Computed values

PBEsol predicts that a Si substitutional on O (5-fold site) in Cd2SnO4 (cadmium stannate) (#55) (1 in every 16 substituted) (remark: doubtful) has a substitution energy of 6.4 eV.